DFT results

The (100) surface of CuGaAl (P4/nmm) (22.4 Å film) was studied in hybrid DFT (HSE06) (remark: doubtful: it includes the strain energy of another functional's geometry), where its surface energy γ equals 1.21 J m-2.
Aluminum substituting for gold in L12 Au$_{3}$Cu (1 in every 24 substituted) was studied in hybrid DFT (HSE06), where its substitutional energy equals -0.85 eV.
The (010) surface of NbW3Mo6 (P21/m) (6.7 Å film) was studied in DFT (r2SCAN), where its average nearest-neighbor distance equals 2.666 Å, its film thickness t from the outermost nuclear positions equals 4.611 Å and its shortest interatomic distance equals 2.624 Å.
Y$_{2}$Sc$_{3}$In$_{2}$N$_{7}$ (yttrium scandium indium nitride) (I4mm, tetragonal) was studied in PET-MAD-S 1.6 (machine-learned potential), where its isotropic shear modulus μ (Hill approximation) equals 120.8 GPa, its modulus of elasticity (Hill average) equals 291.3 GPa, its stiffness matrix element C11 equals 337.7 GPa, its stiffness matrix element C12 equals 65.10 GPa, its stiffness matrix element C13 equals 99.19 GPa and its stiffness matrix element C33 equals 284.2 GPa.
Within r2SCAN+D3(BJ)-ATM, the (110) surface plane of Mg-Y-Au compound MgY$_{2}$Au (P4/mmm, tetragonal) (12.9 Å slab) is found to have a surface energy γ of 1.21 J m-2.
Sr$_{2}$Ta$_{2}$O$_{7}$ (strontium pyrotantalate) (Cmcm, orthorhombic) was studied in MS1 (remark: doubtful: it includes the strain energy of another functional's geometry), where its heat of formation equals -3.14 eV/atom.
a (10$\bar{1}$1)-oriented ilmenite-type sodium manganese trichloride surface (5.4 Å slab) was studied in DFT (PBEsol), where its ionization energy equals 5.09 eV.
Zr10In3Bi3 (P-62m) was studied in r2SCAN+SOC, where its N(E) within ~0.4 eV of E$_{F}$ equals 0.639 states/eV per atom.